Calculated properties

With TASK, we obtain for an As vacancy near the interface of Al2O3 on Ga-terminated GaAs(001) (1.7 Å into the GaAs from interface 1, the upper cation-terminated (001) face of GaAs against Al2O3) (remark: one site in one model; a metastable level in HSE06; the defect moves or rebonds away from this site; includes a wider rearrangement of the stack; the same calculation in HSE06 missed its lab check) a 0/-1 CTL relative to the GaAs VBM of 0.67 eV and a -1/-2 CTL relative to the GaAs VBM of 0.96 eV. With harmonic transition-state theory on RPBE//rev-vdW-DF2, we obtain for the reaction (CH3)2NNH2* → N(CH3)2* + NH2* on Mo(110) precovered with 10.7 NH per nm² (1.12 nm² cell) (remark: may be too fast, as any rise to the separated fragments isn't counted; further bonds break past the saddle) a log10(k_1/s⁻¹), forward step, T = 200 °C of 0.3, a log10(k_1/s⁻¹), forward step, T = 300 °C of 2.4 and a log10(k_1/s⁻¹), forward step, T = 400 °C of 3.9.